First-principles data

Task: estimate the DD-RSH-CAM result for vanadium (V, which isn't a vacancy) on Zn's site in Zn4SeS3 in P-43m (an ordered alloy).
Answer: d_min(V–S), q = +1 2.32 Å, off-center displacement of V (charge state +1) 0.02 Å, d_min(V–S), q = 0 2.41 Å and off-center displacement of V (charge state 0) 0.17 Å